formula; symmetry; case; measured; method; result
Cr₂GaGe; Pmm2, no. 25; -; -; r²SCAN; "density 6.20 g/cm³; energy above competing phases 57 meV/atom; cohesive energy 3.44 eV/atom; states at Fermi level 0.22 per eV per atom"
La₂O₆RhY; Pc, no. 7; -; -; r²SCAN; "density 6.79 g/cm³; energy above competing phases 29 meV/atom; cohesive energy 6.50 eV/atom"
MgAl2SiO6; Pnma; -; -; r²SCAN; "density 3.64 g/cm³; energy above competing phases 34 meV/atom; cohesive energy 6.22 eV/atom"
CuMgO₃Y; P2₁/c, no. 14; -; -; r²SCAN; "density 4.55 g/cm³; cohesive energy 5.69 eV/atom"
BaTi5Al3; P21/c; -; -; r²SCAN; "density 3.82 g/cm³; energy above competing phases 54 meV/atom; cohesive energy 4.30 eV/atom; states at Fermi level 0.68 per eV per atom"
VWN3; R-3; -; -; r2SCAN+rVV10; "density 9.12 g/cm³; energy above competing phases 190 meV/atom; cohesive energy 6.24 eV/atom; states at Fermi level 0.33 per eV per atom"
Ni4Pd5Cu; P4/mmm; -; -; LDA; "density 11.24 g/cm³; energy above competing phases 34 meV/atom; states at Fermi level 1.22 per eV per atom"
As₂Fe₃Ga; R-3m, no. 166; -; -; r²SCAN; "density 7.19 g/cm³; energy above competing phases 228 meV/atom; cohesive energy 3.73 eV/atom; states at Fermi level 0.49 per eV per atom"
CuLiO₂; R-3m, no. 166; -; -; r2SCAN+U; "density 4.97 g/cm³; energy above competing phases 9 meV/atom"
bismuth sulphide (Bi₂S₃); P2₁/m, no. 11; no spin; "Bi2S3 (Pnma): cohesive energy 2.89 eV per atom (heats of formation); Bi2S3 (bismuthinite, Pnma): density 6.78 g/cm³"; r2SCAN+rVV10; "density 6.60 g/cm³; cohesive energy 3.27 eV/atom"
Cr₂Ir₃Ti; P4/mmm, no. 123; -; -; r²SCAN; "density 14.28 g/cm³; energy above competing phases 37 meV/atom; cohesive energy 5.99 eV/atom; states at Fermi level 0.76 per eV per atom"
Nb2S5; Pmma; -; -; r2SCAN+rVV10; "density 4.14 g/cm³; energy above competing phases 23 meV/atom; cohesive energy 5.19 eV/atom; states at Fermi level 0.24 per eV per atom"
Se₆TaV₂Zr; P6₃, no. 173; -; -; r2SCAN+rVV10; "density 6.76 g/cm³; energy above competing phases 34 meV/atom; cohesive energy 5.21 eV/atom; states at Fermi level 0.15 per eV per atom"
Ag₂As₂V; C2/m, no. 12; -; -; r2SCAN+rVV10; "density 8.31 g/cm³; energy above competing phases 57 meV/atom; cohesive energy 3.70 eV/atom; states at Fermi level 0.22 per eV per atom"
AlFeY; Imma, no. 74; -; -; r²SCAN; "density 5.09 g/cm³; energy above competing phases 50 meV/atom; cohesive energy 4.40 eV/atom; states at Fermi level 0.55 per eV per atom"
AuCrCuO₅; P2₁/m, no. 11; -; -; r2SCAN+U; "density 5.83 g/cm³; energy above competing phases 61 meV/atom; states at Fermi level 0.22 per eV per atom"
Co₃VY; P-3m1, no. 164; -; -; r²SCAN; "density 6.73 g/cm³; energy above competing phases 103 meV/atom; cohesive energy 4.64 eV/atom; states at Fermi level 0.52 per eV per atom"
KWO3(NO3); P21; no spin; -; r2SCAN+rVV10; "density 4.56 g/cm³; cohesive energy 5.06 eV/atom"
Sr5P2O2; Pbcm; -; -; r²SCAN; "density 3.78 g/cm³; energy above competing phases 36 meV/atom; cohesive energy 4.39 eV/atom"
Ga₂S₅SrZn; P2₁2₁2₁, no. 19; -; -; r²SCAN; "density 3.71 g/cm³; energy above competing phases 102 meV/atom; cohesive energy 3.82 eV/atom"
Mg₃MoN₄; P-6m2, no. 187; -; -; r²SCAN; "density 4.79 g/cm³; energy above competing phases 364 meV/atom; cohesive energy 4.38 eV/atom"
Mg₉Nb₇O₂₄; R3, no. 146; -; -; r²SCAN; "density 4.74 g/cm³; energy above competing phases 90 meV/atom; cohesive energy 6.07 eV/atom; states at Fermi level 0.16 per eV per atom"
HfV4O6; C2/m; -; -; r2SCAN+U; "density 6.53 g/cm³; energy above competing phases 58 meV/atom"
Mn2Fe5; P-1; -; -; r²SCAN; "density 7.46 g/cm³; energy above competing phases 112 meV/atom; cohesive energy 4.14 eV/atom; states at Fermi level 0.72 per eV per atom"